Computed values

r2SCAN+rVV10 shifted to the HSE06 gap predicts that NH3BH3 (space group Pmn21) has a long-wavelength index of refraction of 1.54, a high-frequency dielectric constant ε∞ of 2.37, a refractive index at 589 nm of 1.55, a Δn (long-wavelength limit) of 0.061, a 589 nm birefringence of 0.065 and an Abbe value of 57.
r2SCAN+rVV10 predicts that RbNpSe2 (space group R-3m) has an energy above hull (E_hull) of 0.0 meV/atom, an E_coh of 4.58 eV/atom, a theoretical density of 6.22 g/cm³ and a SOC-corrected formation energy of -1.744 eV/atom.
r²SCAN gives Sn3Pt4NiLa2 (space group P-4m2, tetragonal) a free-carrier plasma frequency of 3.76 eV, an rms Fermi velocity ⟨v_F²⟩^(1/2) of 4.06 ×10⁵ m/s, a resistivity–mean free path product (ρλ) of 15.3 ×10⁻¹⁶ Ω m², a smallest principal plasma frequency of 2.11 eV, a maximum Drude plasma frequency of 4.35 eV and a product of bulk resistivity and mean free path (ρ0λ) along the optimal axis of 11.6 ×10⁻¹⁶ Ω m².
r²SCAN predicts that IrRhAgO6 (space group P-31c, trigonal) has a number of electrons in occupied 2p states per O atom of 4.8 and an occupied O 2p band center relative to the Fermi level of -4.08 eV.
r²SCAN gives LaCaN4 (space group C2, monoclinic) a K0 of 84 GPa.
r2SCAN+rVV10 predicts that Bi2Sr5 (space group C2/c, monoclinic) has a net spin moment with SOC of 1.94 μB per formula unit.
r2SCAN+rVV10 predicts that K2Pu2HfTe6 (space group C2/m) has an average atomic basin volume of potassium from Bader analysis of 22.9 Å^3, an average atomic basin volume of plutonium from Bader analysis of 23.2 Å^3, an average atomic basin volume of hafnium from Bader analysis of 15.3 Å^3 and an average atomic basin volume of tellurium from Bader analysis of 49.1 Å^3.
r2SCAN+U predicts that MoTaCrO6 (space group C2/c, monoclinic) has an elastic tensor component C11 of 371 GPa, an elastic tensor component C12 of 175 GPa, an elastic tensor component C13 of 177 GPa, an elastic tensor component C22 of 393 GPa, an elastic tensor component C23 of 163 GPa and an elastic tensor component C33 of 284 GPa.